P63mc phase of GaN incorporating 2.7×10²¹ Sc atoms per cm³ in place of 6.25% of its Ga atoms, periodic array of neutral dopants, at the undoped r2SCAN lattice, no spin-orbit coupling by TASK on r2SCAN geometries (remark: the same calculation in HSE06 missed its lab check) -> calculated doping-induced band gap change between the host-like band edges 0.214 eV
InAlP2 (P-4m2) with C on 6.25% of the P sites (1.4×10²¹ cm⁻³), ordered alloy, periodic array of neutral dopants, at the undoped r2SCAN lattice, no spin-orbit coupling by TASK on r2SCAN geometries (remark: the same calculation in HSE06 missed its lab check; the band edge that is followed isn't the host's outermost in this method) -> calculated doping-induced band gap change between the host-like band edges -0.034 eV
V-substituted 3C-SiC (F-43m) at a doping level of 1.5×10²¹ atoms/cm³ (3.12% of Si lattice positions), periodic array of neutral dopants, at the undoped r2SCAN lattice, site symmetry -42m, no spin-orbit coupling by DFT (r2SCAN) (remark: not checked against measurements; another form is close in energy, and other methods may prefer it; other states lie between the host-like edges) -> calculated doping-induced band gap change between the host-like band edges 0.110 eV
Sn-substituted α-Ga<sub>2</sub>O<sub>3</sub> (R-3c) ([Sn] = 2.6×10²¹ cm⁻³, 6.25% of Ga sites), periodic array of neutral dopants, at the undoped r2SCAN lattice, no spin-orbit coupling by LAK on r2SCAN geometries (remark: the same calculation in HSE06 missed its lab check) -> calculated doping-induced band gap change between the host-like band edges -0.116 eV
InP (F-43m) with Sc replacing 1.56% of the In atoms (3.1×10²⁰ cm⁻³), periodic array of neutral dopants, at the undoped r2SCAN+rVV10 lattice, no spin-orbit coupling by DFT (r2SCAN) (remark: the same calculation in HSE06 missed its lab check) -> calculated doping-induced band gap change between the host-like band edges 0.063 eV
InAlP<sub>2</sub> (P-4m2) with 6.25% O substitution for P (1.4×10²¹ cm⁻³), ordered alloy, periodic array of neutral dopants, at the undoped r2SCAN lattice, no spin-orbit coupling by HSE06 on r2SCAN geometries (remark: not checked against measurements; other states lie between the host-like edges) -> calculated doping-induced band gap change between the host-like band edges 0.249 eV, calculated E<sub>g</sub> between filled and empty bands (doped supercell, sampled k-points) 0.437 eV
InAs (F-43m) with Y replacing 3.12% of the In atoms (5.6×10²⁰ cm⁻³), periodic array of neutral dopants, at the undoped r2SCAN+rVV10 lattice, no spin-orbit coupling by LAK on r2SCAN geometries (remark: the same calculation in HSE06 missed its lab check) -> calculated doping-induced band gap change between the host-like band edges 0.141 eV
γ-InSe (R3m) doped with Br on 3.12% of the Se sites (5.3×10²⁰ cm⁻³), bulk layered crystal, periodic array of neutral dopants, site beside 3 In (in its layer's upper half, along z), at the undoped r2SCAN+rVV10 lattice, site symmetry 3m, no spin-orbit coupling by LAK on r2SCAN+rVV10 geometries (remark: the same calculation in HSE06 missed its lab check; another form is close in energy, and other methods may prefer it) -> calculated doping-induced band gap change between the host-like band edges -0.019 eV
In<sub>2</sub>O<sub>3</sub> in the Ia-3 structure with 2.08% substitution of O by S (9.5×10²⁰ cm⁻³), periodic array of neutral dopants, at the undoped r2SCAN lattice, no spin-orbit coupling by HSE06 on r2SCAN geometries (remark: this method missed its lab check; other states lie between the host-like edges) -> calculated doping-induced band gap change between the host-like band edges 0.079 eV
CdTe (F-43m) with Sb replacing 3.12% of the Te atoms (4.5×10²⁰ cm⁻³), periodic array of neutral dopants, at the undoped r2SCAN+rVV10 lattice, no spin-orbit coupling by TASK on r2SCAN geometries (remark: the same calculation in HSE06 missed its lab check) -> calculated doping-induced band gap change between the host-like band edges -0.106 eV
2H-MoTe<sub>2</sub>:I (P63/mmc, [I] = 2.6×10²⁰ cm⁻³, 1% of Te sites), bulk layered crystal, periodic array of neutral dopants, at the undoped r2SCAN+rVV10 lattice, no spin-orbit coupling by r2SCAN on r2SCAN+rVV10 geometries (remark: the same calculation in HSE06 missed its lab check) -> calculated doping-induced band gap change between the host-like band edges -0.014 eV
2H-WS2 (P63/mmc) with Se on 1% of the S sites (3.7×10²⁰ cm⁻³), bulk layered crystal, periodic array of neutral dopants, at the undoped r2SCAN+rVV10 lattice, no spin-orbit coupling by LAK on r2SCAN+rVV10 geometries (remark: the same calculation in HSE06 missed its lab check) -> calculated doping-induced band gap change between the host-like band edges -0.003 eV
GaAs (F-43m) with Ca on 1.56% of the Ga sites (3.4×10²⁰ cm⁻³), periodic array of neutral dopants, at the undoped r2SCAN lattice, no spin-orbit coupling by DFT (r2SCAN) (remark: the same calculation in HSE06 missed its lab check) -> calculated doping-induced band gap change between the host-like band edges -0.014 eV
2H-WS<sub>2</sub>:Se (P63/mmc, [Se] = 7.7×10²⁰ cm⁻³, 2.08% of S sites), bulk layered crystal, periodic array of neutral dopants, at the undoped r2SCAN+rVV10 lattice, no spin-orbit coupling by TASK on r2SCAN+rVV10 geometries (remark: the same calculation in HSE06 missed its lab check) -> calculated doping-induced band gap change between the host-like band edges -0.009 eV
rutile GeO2 (P42/mnm) with W on 6.25% of the Ge sites (2.2×10²¹ cm⁻³), periodic array of neutral dopants, at the undoped r2SCAN lattice, site symmetry mmm, no spin-orbit coupling by TASK on r2SCAN geometries (remark: the same calculation in HSE06 missed its lab check; another form is close in energy, and other methods may prefer it; other states lie between the host-like edges) -> calculated doping-induced band gap change between the host-like band edges 0.290 eV
γ-InSe in space group R3m with Zn on 6.25% of its In sites, N(Zn) = 1.1×10²¹ cm⁻³, bulk layered crystal, periodic array of neutral dopants, site beside 3 Se and 1 In (in its layer's lower half, along z), at the undoped r2SCAN+rVV10 lattice, site symmetry 3m, no spin-orbit coupling by TASK on r2SCAN+rVV10 geometries (remark: the same calculation in HSE06 missed its lab check; another form is close in energy, and other methods may prefer it) -> calculated doping-induced band gap change between the host-like band edges -0.114 eV